Compound & Symmetry & Method & Energy of formation [eV per atom] \\
\hline
BaSr2Ag3P3 & P63/mmc & r2SCAN & -0.9 \\
Rb2TlAgBr6 & Fm-3m & r2SCAN & -1.2 \\